With DFT-r2SCAN, we obtain for diffusion of interstitial H in tetragonal Ta4N3 (space group I4/mmm) (at the highest-energy saddle point for 3D diffusion, H coordinated by 2 Ta and 2 N) a lower vibrational energy ħω of H perpendicular to the migration path (host atoms fixed) of 144 meV and a ħω of H (stiffer of two modes perpendicular to the path, fixed host) of 362 meV.